First-principles data

compound  symmetry  case  theory  remark  result
TaCu2In  Fm-3m  +3% biaxial strain in the (110) plane  PET-OMat-S (machine-learned potential)  -  lowest optical phonon at the zone centre (negative if imaginary) 111.8 cm⁻¹
BaAg2Sn2  I4/mmm  -  GGA-PBEsol  -  density of states within about 0.2 eV of the Fermi level 0.365 states/eV per atom
PdPbF6  R-3  +1% biaxial strain in the (0001) plane  HSE  doubtful: it relaxed to a cell whose proportions differ from the given one's by over 8%  calculated band gap 3.6 eV
Sc2FeAuC  P4/mmm  at 4 GPa  PET-OMat-S (machine-learned potential)  without LO-TO splitting  highest zone-center phonon 825 cm⁻¹